DFT results

the reaction Rh(C2H4)2(acac)* + H* → Rh(C2H4)2* + Hacac* on Rh(111), Hacac: acetylacetone (enol), acac: acetylacetonate / r2SCAN+rVV10//rev-vdW-DF2 (remark: the same calculation in rev-vdW-DF2 missed its lab check; only an estimate, as no saddle converged; the slab's lower magnetic state isn't used) / activation barrier from the separately adsorbed reactants 1.20 eV
gas-phase dissociative electron attachment e⁻ + Sn(tBu) → Sn⁻ + tBu / B2GP-PLYP-D3(BJ)//ωB97X-D3(BJ) (remark: not checked against measurements) / thermochemical threshold energy at 0 K 0.70 eV
CH₂C(O)CHC(CH)O(ads) → CH₂C(O)CHC(C)O(ads) + H(ads) on the Co(0001) surface / RPBE//rev-vdW-DF2 / activation barrier from the adsorbed reactant 0.70 eV
adjacent Se vacancies in the same plane of free-standing monolayer 1T-PtSe₂ / rev-vdW-DF2 / most stable charge with Fermi level in mid gap 0.00 e
bare Mo(110), reaction SiMe3(NHSiMe3) → SiMe3* + NHSiMe3* (SiMe3(NHSiMe3) = hexamethyldisilazane), 1.12 nm² cell / r2SCAN+rVV10 (remark: not checked against measurements) / reaction energy (from the separated reactants to the adsorbed products) -2.44 eV
O-vacancy defect near the interface of an amorphous SiO₂ film on amorphous InGaZnO₄, 0.1 Å into the amorphous SiO2 from interface 2, total charge 0, reaction: the O vacancy + H2 → 2 H on its cations / HISS (remark: one path at one site in one model; not checked against measurements) / forward barrier 1.39 eV / reverse barrier 2.42 eV / reaction energy (final less initial state) -1.03 eV
(110) face of bare tantalum, ordered monolayer of the phosphonic acid C12H27O3P (R-PO(OH)2 → RPO3* + H2, R = dodecyl), areal density 3.72 nm⁻², 2-molecule supercell / BEEF-vdW on rev-vdW-DF2 geometries (remark: not checked against measurements) / reaction energy per molecule (from the uncoated surface and the gas, negative if favourable) -4.45 eV / work function of the uncoated surface 5.01 eV
the reaction Al(CH3CH(CH2)CH3)Cl* → AlCl* + CH3CH(CH2)CH3* on Al/Co-terminated CoAl(110) / harmonic transition-state theory on r2SCAN+rVV10//rev-vdW-DF2 (remark: the same calculation in rev-vdW-DF2 missed its lab check on barriers; the slab's lower magnetic state isn't used) / log10 of the forward rate constant in s⁻¹ (200 °C) 7.9 / log10 of the forward rate constant in s⁻¹ (300 °C) 8.6 / log10 of the forward rate constant in s⁻¹ (400 °C) 9.1 / log10 of the backward rate constant in s⁻¹ (300 °C, per site at unit coverages) 5.6
amorphous oxide with a metal composition of In:Ga:Zn = 5:1:3, O atom (neighbours Ga at 1.82 Å (which has 3 O), Zn at 2.01 Å (5 O), Zn at 2.02 Å (5 O), In at 2.40 Å (6 O); 2.68 Å from the defect) at an O vacancy (charge +1; the missing O was bonded to 2 In, 1 Ga and 1 Zn; nearest metals Ga at 1.8 Å, Zn at 2.0 Å, In at 2.5 Å, In at 3.0 Å and Ga at 3.5 Å) / r²SCAN (remark: not checked against measurements; a learned potential made the glass; this form is never the stable one in HSE06) / isotropic ¹⁷O hyperfine coupling -22.3 MHz / principal ¹⁷O hyperfine value (smallest in size) -10.7 MHz / principal ¹⁷O hyperfine value (middle in size) -11.0 MHz / principal ¹⁷O hyperfine value (largest in size) -45.3 MHz
hexagonal molybdenum phosphide (MoP) (P-6m2), unsupported 0.8-nm-thick nanosheet with (0001) faces, made, ordered array of 5.5 nitrogen adatoms per nm² on the upper face of 5 atomic layers ending in molybdenum on both sides / r²SCAN / density of states at the Fermi level (per atom of the conductor) 0.648 states/(eV atom)
bare C54-TiSi2(001), reaction SiMe2(NMe2)2 → SiMe2(NMe2)* + NMe2* (with further changes of bonds; SiMe2(NMe2)2 = bis(dimethylamino)dimethylsilane), 1.57 nm² cell / rev-vdW-DF2//r2SCAN+rVV10 (remark: not checked against measurements; other bonds change too; the slab has a lower form) / reaction energy (from the separated reactants to the adsorbed products) -1.83 eV
the gas-phase dissociative ionization e⁻ + Mo(OAc)3 → Mo(OAc)2⁺ + OAc + 2 e⁻ / r2SCAN-D4//ωB97X-D3(BJ) (remark: not checked against measurements) / thermochemical threshold energy at 0 K 11.10 eV
polar orthorhombic (Pca21) ZrO2 with Sc on 6.25% of the cation sites and compensating vacancies on 1.56% of the O sites, clamped to the polar phase's (111) plane at 0% biaxial strain, in its own lowest orientation, one quasi-random Zr30Sc2O63 cell / r2SCAN+rVV10 / volume per cation site 33.90 Å³ / mean in-plane stress (positive if tensile) 0.1 GPa
CH2CHCHCH2 adsorbed on Ir(211) / RPBE//rev-vdW-DF2 (remark: the same calculation in rev-vdW-DF2 missed its lab check) / adsorption energy (negative if bound) -2.25 eV / formation energy (against CH4(g) and H2(g)) 2.82 eV
•As≡Ga3 center near the interface of HfO₂ on GaAs(110), 1.2 Å into the GaAs from interface 2, the lower (110) face of GaAs against HfO2, total charge +1, reaction: among the atoms of As-H + H on an anion, a step that breaks As-H and O-H and forms As-H and As-H / HISS (remark: one path at one site in one model; not checked against measurements) / energy of the initial state relative to the neutral dangling bond alone, H2 in the gas and a hole at the valence edge of GaAs -0.91 eV
aqueous-phase scission of the tungsten–oxygen bond in WO₂(OH)-OWO₂OH (a molecular model for WO₃) by H₂SO₄, microsolvated by 3 additional H2O, c(preassociated etchant) = 1 mol/L, entering ligand first adds to the metal center / PBE0-D3(BJ)/SMD//B3LYP-D4 (remark: this method missed its lab check; a lower path may exist; the metal has fewer neighbors than in many solids, so may react far more easily than its film; the metal may hold too few waters; ωB97M-V's barriers on metals are below measured ones; forms with a further bridge, which can be much lower, were left out) / Gibbs energy barrier at 25 °C (largest rise from the reactants or any minimum reached first) 40.5 kJ/mol / log10 of the Eyring rate per bond in s⁻¹ (25 °C, 1 mol/L of preassociated etchant) 5.7